First-principles data

Q: What does r²SCAN+rVV10 give for C16H8F3NS3 [P-1]?
A: The nitrogen electric field gradient (V_zz) is -7.96 ×10²¹ V/m², the quadrupole asymmetry parameter for nitrogen is 0.03, the absolute value of eQV_zz/h at the nitrogen nucleus is 3.94 MHz and the maximum nitrogen nuclear quadrupole resonance (NQR) frequency is 2.98 MHz.

Q: What does r²SCAN+U+rVV10 give for AgFe2Cl6 [C2]?
A: The hole effective mass along the b axis is 3.6 m0, the hole effective mass m_h* at 4° from [100] is 4.1 m0 and the effective hole mass along a direction tilted 4° from the normal to the a–b plane is 26 m0.

Q: What does r2SCAN give for SrNiSi [Pnma]?
A: The formation enthalpy is -0.5 eV per atom.

Q: What does r2SCAN give for 193Ir Mössbauer spectroscopy of CeIr2B2C [I4/mmm]?
A: The δ(Ir) relative to metallic Ir is 0.61 mm/s.

Q: What does r2SCAN give for Sc2GaN [R-3m]?
A: The lightness (L*) is 74, the CIELAB a* is -5, the b* is 6 and the CIELAB chroma C* is 8.

Task: estimate the r2SCAN result for BaNiCuAs2 [I-4m2].
Answer: volume 20 Å³ per atom

Q: What does r²SCAN+rVV10 give for Na2CeSnI8 [P2/m]?
A: The Sn–I nearest-neighbor distance is 3.01 angstrom, the Ce–I nearest-neighbor distance is 3.05 angstrom and the Na–I nearest-neighbor distance is 3.09 angstrom.

Task: estimate the r2SCAN result for Sc2RuPtGa4 [Amm2].
Answer: Drude plasma frequency 4.04 eV, rms Fermi velocity ⟨v_F²⟩^(1/2) 4.12 ×10⁵ m/s, resistivity–mean free path product (ρλ) 13.2 ×10⁻¹⁶ Ω m², minimum unscreened plasma frequency 3.29 eV, maximum Drude plasma frequency 4.81 eV and ρλ along the most favorable axis 9.62 ×10⁻¹⁶ Ω m²